- Pb2ZrTiO6 in R3m, vanadium (V, which isn't a vacancy) on Zr's site, with the pure elements as reservoirs: DFT-HSE06 (remark: a hybrid suits this metal reservoir poorly; not checked against measurements) defect formation energy E^f for a mid-gap Fermi level 2.69 eV, stable charge state q at midgap EF 0.00 e, formation energy in the +1 charge state with the Fermi level at the valence band maximum 0.90 eV, formation energy in the 0 charge state with the Fermi level at the valence band maximum 2.69 eV, formation energy in the -1 charge state with the Fermi level at the valence band maximum 4.98 eV, formation energy in the -2 charge state with the Fermi level at the valence band maximum 7.97 eV
- zinc-blende GaP in F-43m, interstitial Ru, with the pure elements as reservoirs: rev-vdW-DF2 with HSE06 band edges (remark: a lower state may be missing; not checked against measurements) defect formation energy E^f for a mid-gap Fermi level 3.31 eV, stable charge state q at midgap EF 0.00 e
- B1 MgO, point defect Sc_Mg, Δμi = 0 for all elements, relative to the elemental phases: rev-vdW-DF2 with HSE06 band edges (remark: not checked against measurements) defect formation energy E^f for a mid-gap Fermi level -1.55 eV, stable charge state q at midgap EF 1 e
- 3R-MoS2, point defect W_i, Δμi = 0 for all elements, relative to the elemental phases: r2SCAN+rVV10 with HSE06 band edges (remark: a lower state may be missing; not checked against measurements) defect formation energy E^f for a mid-gap Fermi level 3.90 eV, stable charge state q at midgap EF 1 e
- 4H-SiC, point defect Cu_C, 2a site, 4-fold coordinated by Si, average neighbour distance 1.89 Å, with elemental reservoirs: DFT-HSE06 (remark: not checked against measurements) defect formation energy E^f for a mid-gap Fermi level 6.58 eV, stable charge state q at midgap EF 1 e, formation energy in the +3 charge state with the Fermi level at the valence band maximum 2.42 eV, formation energy in the +2 charge state with the Fermi level at the valence band maximum 3.71 eV, formation energy in the +1 charge state with the Fermi level at the valence band maximum 5.01 eV, formation energy in the 0 charge state with the Fermi level at the valence band maximum 6.81 eV
- alpha-Sb2Te3, point defect La_Sb, Δμi = 0 for all elements, relative to the elemental phases: DFT-HSE06 (remark: an unsure finite-size correction; a hybrid suits this metal reservoir poorly; not checked against measurements) defect formation energy E^f for a mid-gap Fermi level -3.73 eV, stable charge state q at midgap EF 0.00 e, formation energy in the 0 charge state with the Fermi level at the valence band maximum -3.73 eV
- ordered Ge0.25Si0.75 in P-4m2, point defect Cd_Si, ordered alloy, 2g site coordinated by 2 Si and 2 Ge (mean distance 2.38 Å), elemental reservoirs: r2SCAN with HSE06 band edges (remark: not checked against measurements) defect formation energy E^f for a mid-gap Fermi level 2.30 eV, stable charge state q at midgap EF -1 e
- ZrO2 in P42/nmc, Mn on Zr's site, with the pure elements as reservoirs: rev-vdW-DF2 with HSE06 band edges (remark: not checked against measurements) defect formation energy E^f for a mid-gap Fermi level 6.35 eV, stable charge state q at midgap EF -1 e
- corundum (Al2O3), point defect Se_O, Δμi = 0 for all elements, relative to the elemental phases: rev-vdW-DF2 with HSE06 band edges (remark: not checked against measurements) defect formation energy E^f for a mid-gap Fermi level 9.63 eV, stable charge state q at midgap EF 0.00 e
- ordered Ga0.125Al0.875N in Cm, point defect H_N, chemically ordered alloy, 4b position with a first shell of 3 Al and 1 Ga at a mean radius of 1.90 Å, each μ fixed at its elemental-phase value: r2SCAN with HSE06 band edges (remark: not checked against measurements) defect formation energy E^f for a mid-gap Fermi level 4.87 eV, stable charge state q at midgap EF 2 e
- ordered In0.75Al0.25As in P-43m, point defect B_In, chemically ordered alloy, elemental reservoirs (Δμi = 0 for all species): r2SCAN+rVV10 with HSE06 band edges (remark: not checked against measurements) defect formation energy E^f for a mid-gap Fermi level 2.01 eV, stable charge state q at midgap EF 0.00 e
- rutile MgF2 in P4_2/mnm, point defect Zn_i, Δμi = 0 for all elements, relative to the elemental phases: r2SCAN with HSE06 band edges (remark: a lower state may be missing; the guest may have taken a host atom's site; an unsure finite-size correction; not checked against measurements) defect formation energy E^f for a mid-gap Fermi level 2.13 eV, stable charge state q at midgap EF 2 e
- zinc-blende Ge0.5Si0.5, point defect B_Si, Δμi = 0 for all elements, relative to the elemental phases: DFT-HSE06 (remark: not checked against measurements) defect formation energy E^f for a mid-gap Fermi level 0.76 eV, stable charge state q at midgap EF -1 e, formation energy in the -1 charge state with the Fermi level at the valence band maximum 1.31 eV
- ScAl7N8 in Cm, Cl on N's site, an ordered alloy, on the 2a site with 4 Al neighbours at a mean 1.94 Å, with the pure elements as reservoirs: DFT-HSE06 (remark: not checked against measurements) defect formation energy E^f for a mid-gap Fermi level 2.03 eV, stable charge state q at midgap EF 2 e, formation energy in the +2 charge state with the Fermi level at the valence band maximum -3.35 eV, formation energy in the 0 charge state with the Fermi level at the valence band maximum 6.15 eV
- zinc-blende CdS in F-43m, interstitial Ru, with the pure elements as reservoirs: r2SCAN with HSE06 band edges (remark: a lower state may be missing; not checked against measurements) defect formation energy E^f for a mid-gap Fermi level 2.96 eV, stable charge state q at midgap EF 1 e
- α-Si3N4, point defect O_i, Δμi = 0 for all elements, relative to the elemental phases: r2SCAN with HSE06 band edges (remark: a lower state may be missing; not checked against measurements) defect formation energy E^f for a mid-gap Fermi level 0.77 eV, stable charge state q at midgap EF -2 e
- ferroelectric orthorhombic HfO2, point defect Zr_Hf, Δμi = 0 for all elements, relative to the elemental phases: DFT-HSE06 (remark: a hybrid suits this metal reservoir poorly; not checked against measurements) defect formation energy E^f for a mid-gap Fermi level 0.12 eV, stable charge state q at midgap EF 0.00 e, formation energy in the 0 charge state with the Fermi level at the valence band maximum 0.12 eV, formation energy in the -4 charge state with the Fermi level at the valence band maximum 22.48 eV
- GaInZnO4 in R3m, point defect Na_In, Δμi = 0 for all elements, relative to the elemental phases: r2SCAN with HSE06 band edges (remark: not checked against measurements) defect formation energy E^f for a mid-gap Fermi level 3.72 eV, stable charge state q at midgap EF -2 e
- Cu2O in Pn-3m, point defect Ni_i, Δμi = 0 for all elements, relative to the elemental phases: rev-vdW-DF2 with HSE06 band edges (remark: a lower state may be missing; not checked against measurements) defect formation energy E^f for a mid-gap Fermi level 2.12 eV, stable charge state q at midgap EF 0.00 e
- rhombohedral YOF in R-3m, point defect C_F, Δμi = 0 for all elements, relative to the elemental phases: r2SCAN with HSE06 band edges (remark: not checked against measurements) defect formation energy E^f for a mid-gap Fermi level 10.43 eV, stable charge state q at midgap EF 1 e
- corundum-type Ga2O3, point defect C_i, Δμi = 0 for all elements, relative to the elemental phases: r2SCAN with HSE06 band edges (remark: a lower state may be missing; an unsure finite-size correction; not checked against measurements) defect formation energy E^f for a mid-gap Fermi level 1.74 eV, stable charge state q at midgap EF 4 e
- HfZrO4 in Cmmm, interstitial Zn, with the pure elements as reservoirs: r2SCAN with HSE06 band edges (remark: a lower state may be missing; not checked against measurements) defect formation energy E^f for a mid-gap Fermi level 0.62 eV, stable charge state q at midgap EF 2 e
- zinc-blende GaSb, point defect Si_i, Δμi = 0 for all elements, relative to the elemental phases: rev-vdW-DF2 with HSE06 band edges (remark: an unsure finite-size correction; a lower state may be missing; not checked against measurements) defect formation energy E^f for a mid-gap Fermi level 3.02 eV, stable charge state q at midgap EF 2 e
- rutile SnO2, point defect Cu_i, Δμi = 0 for all elements, relative to the elemental phases: rev-vdW-DF2 with HSE06 band edges (remark: a lower state may be missing; not checked against measurements) defect formation energy E^f for a mid-gap Fermi level 0.69 eV, stable charge state q at midgap EF 2 e